α-quartz SiO2 (P3221), Al on Si's site next to Sn on Si's site, net spin 2 μB at charge +1 and 1 μB at charge 0, in a metastable form at charge 0 by DFT-HSE06 -> mass-weighted displacement ΔQ between the charge states (+1/0) 4.25 amu^½ Å, largest displacement of an atom between the charge states (+1/0) 0.24 Å
tetragonal HfSiO4 (I41/amd), aluminum-aluminum pair (Al_Si–Al_Si), charge -1, spin 1/2, about Cs symmetry, nucleus: Al with 4 O at 1.70 to 1.81 Å, part of the defect, 1.81 Å from the atom with the most spin by DFT-HSE06 (remark: this charge is never the stable one; the sign means little, as η is near 1) -> quadrupole coupling eQVzz/h of ²⁷Al 13.3 MHz, field-gradient asymmetry η 0.90
rhombohedral ZnInGaO4 (R3m), aluminum-for-indium substitution, ordered structure, neutral charge state, defect concentration 1×10²⁰ cm⁻³ by r2SCAN + T-matrix and Boltzmann transport (remark: this method missed its lab check; the real, disordered material conducts heat much less well) -> lattice thermal conductivity at 300 K (along c) 16.4 W/(m K)
diamond cubic Si (Fd-3m), C on Si's site next to Te on Si's site, charge +1, spin 1/2, about C3v symmetry, nucleus: Te with 3 Si at 2.58 Å, part of the defect, 2.97 Å from the atom with the most spin by DFT-HSE06 (remark: sensitive to the k-mesh; rough, as it's sensitive to the k-mesh; the isotropic part lacks core polarization; in a test radical the isotropic part was over 25% off the all-electron value) -> isotropic ¹²⁵Te hyperfine coupling a -1462 MHz, axial ¹²⁵Te hyperfine coupling b (A∥ = a + 2b) -47.8 MHz
a-GeO2, reaction Ge-O + HBr → Ge-Br + H-O of one molecule with one Ge-O bond, one representative site, d(Ge–O) = 1.75 Å, ∠Ge–O–Ge = 135°, attacked Ge bound to 4 O, leaving O to 2 Ge by transition-state theory on r2SCAN+rVV10 (remark: not checked against measurements; a learned potential made the glass; other bonds change too; the highest of 2 saddles; rough, as the saddle's unstable mode wasn't resolved; the attacked bond doesn't fully break; no tunnelling or back reaction) -> log10 of the prefactor in s⁻¹ (including the zero-point term, 25 °C) 9.3, log10 of the rate constant in s⁻¹ (once the molecule is beside the bond, 400 °C) 2.6, log10 of the rate per bond in s⁻¹ (in equilibrium with the gas at 1 bar, 400 °C) -0.6, log10 of the prefactor in s⁻¹ (including the zero-point term, 400 °C) 10.1, log10 of the rate constant in s⁻¹ (once the molecule is beside the bond, 900 °C) 6.0, log10 of the rate per bond in s⁻¹ (in equilibrium with the gas at 1 bar, 900 °C) 1.7
hydroxylated (-111)-oriented monoclinic HfO2 surface with 2.3 × 10¹⁴ terminal and 2.3 × 10¹⁴ bridging OH per cm², band of the antisymmetric stretch of H bonded to Hf and Si (mixed with the symmetric stretch of H bonded to Hf and Si; the higher in wavenumber of 2 such; one mode per cell) at the reacting site after the step O-H* + SiH3(NSi2H6) → O-SiH3* + disilazane, supercell cross-section 1.3 nm² by DFT-PBEsol (remark: such values missed their lab check in r2SCAN+rVV10; the product may have lower forms) -> harmonic wavenumber 1639 cm-1
alpha-AlF3(11-20), reaction Al* + 3 F* + SiBr4(g) → Al vacancy + AlF2Br(g) + SiFBr3(g) at a top Al atom (originally bonded to 5 F), 1.39 nm^2 surface supercell by RPBE//r2SCAN+rVV10 (remark: r2SCAN+rVV10 missed its lab check on which materials etch) -> overall reaction energy per atom removed 1.97 eV
Si0.75Ge0.25(001)/SiO2 interface with Si0.75Ge0.25 pseudomorphically strained to Si, Si dangling bond (backed by two Si and one Ge, a model of the Pb1 centre) near the interface, 1.0 Å into the Si0.75Ge0.25 from interface 1, total charge 0, reaction: Si-F + H2O → Si-OH + HF by r2SCAN+rVV10 (remark: one path at one site in one model; a higher saddle may be missing; not checked against measurements) -> forward barrier 1.38 eV, reverse barrier 1.00 eV